Computed values

amorphous In-Ga-O with In:Ga = 1:5, Ga atom (bonded to 4 O; 3.86 Å from the defect) at an O vacancy (charge 0; the missing O was bonded to 3 Ga; nearest metals Ga at 1.9 Å, Ga at 2.2 Å, Ga at 2.4 Å, Ga at 2.6 Å and Ga at 3.9 Å) by r2SCAN (remark: such values missed their lab check; a learned potential made the glass) → quadrupole interaction constant C_Q of the ⁷¹Ga nucleus 20.9 MHz, electric-field-gradient (EFG) asymmetry η 0.40
alpha-quartz SiO2 (space group P3221), Mg(Si)–Sn(Si) complex, charge -1, spin 1/2, about C1 symmetry, nucleus: Si with 4 O at 1.61 to 1.62 Å, 5.42 Å from the atom with the most spin by r2SCAN on HSE06 geometries (remark: HSE06, which gave the structure, may spread the hole too far; the isotropic part lacks core polarization) → isotropic HFCC of ²⁹Si 1.13 MHz, silicon-29 dipolar hyperfine coupling constant (A∥ − A_iso)/2 -0.23 MHz
interstitial H in amorphous In-Ge-O with an In/Ge atomic ratio of 5/1, 155-atom sample no. 5 by r2SCAN + transition-state theory (remark: a learned potential made the glass; not checked against measurements) → ratio of proton to deuteron diffusivity at 100 °C 1.5, ratio of proton to deuteron diffusivity at 200 °C 1.5, ratio of proton to deuteron diffusivity at 300 °C 1.5, ratio of proton to deuteron diffusivity at 400 °C 1.5
amorphous oxide with a metal composition of In:Ga:Zn = 1:4:1, Zn atom (bonded to 4 O; to 5 O without the defect; 2.89 Å from the defect) at interstitial H (charge -1; as a hydroxyl; nearest metals Ga at 2.5 Å, Ga at 2.5 Å, Ga at 2.7 Å, Ga at 2.9 Å and Zn at 2.9 Å) by LAK on r2SCAN geometries (remark: such values missed their lab check; a learned potential made the glass; metals trap two of the electrons, and in HSE06 such forms are almost never as stable as charge +1; includes a lasting rearrangement of the glass) → zinc-67 quadrupolar coupling C_Q -17.0 MHz
diamond-cubic Ge (space group Fd-3m), Si(Ge)–O(i) complex, at the measured lattice, charge 0, Cs symmetry, local vibrational mode: the 2nd highest of 4 by PBEsol → vibrational wavenumber in the harmonic approximation using a cell with 64 sites and a single k point 477 cm⁻¹
Si(111) with a full layer of Cl, one on each top Si atom, etch step (*Si)2SiCl2 → the surface without it + SiCl2(g) (SiCl2 leaving; once the site has reacted with 1 Cl2), 1.15 nm² cell by rev-vdW-DF2//r2SCAN+rVV10 (remark: not checked against measurements; an adsorbed atom starts beneath the surface; includes the strain of a crowded layer; other bonds change too) → reaction energy with the products still adsorbed 0.02 eV
reaction AlH2(N(CH3)2)* → AlH2* + N(CH3)2* on Al/Cu-terminated η2-CuAl(001) (axes b < c < a) by r2SCAN+rVV10//rev-vdW-DF2 (remark: this method puts whole depositions too far uphill) → energy of reaction with all species adsorbed separately 0.63 eV
amorphous In-Ga-Zn oxide (In:Ga:Zn = 2:1:3), O atom (neighbours Zn at 2.00 Å (which has 4 O), In at 2.07 Å (4 O), In at 2.28 Å (6 O), In at 2.37 Å (5 O); 3.18 Å from the defect) at an O vacancy with one H 2.9 Å away (charge 0; as H on metal; the missing O was bonded to 3 In; the metals nearest to the vacant site are In at 2.1 Å, In at 2.5 Å, In at 2.6 Å, Ga at 2.7 Å and Ga at 3.1 Å) by r2SCAN (remark: a learned potential made the glass; the structure isn't a minimum in HSE06; it may ionize in a larger cell; this form is never the stable one in HSE06) → s-projected atomic spin population (PAW sphere) 0.008 electrons, l = 1 projected spin population in the atom's PAW augmentation sphere 0.043 electrons